Computed values

| compound | symmetry | theory | result |
|---|---|---|---|
| W2SnSe8 | #164 | r2SCAN+rVV10 | density of states within about 0.4 eV of the Fermi energy 0.590 states/eV per atom |
| CuNa4Cl5 | #160 | DFT-HSE06 | formation energy -1.58 eV/atom |